Calculated properties

At the r2SCAN level, δ-WN (space group P-6m2) (-0.5% uniaxial strain along [1-100]) shows a density of states within about 0.2 eV of the Fermi level of 0.495 states/eV per atom, a mean Fermi velocity of 7.287 10⁵ m/s, an energy relative to the unstrained cell of 0.449 meV/atom and a uniaxial stress, positive in tension of -2.576 GPa.

At the rev-vdW-DF2 level, LaRhSi3 (space group I4mm) shows a density of states within about 0.2 eV of the Fermi level of 0.344 states/eV per atom.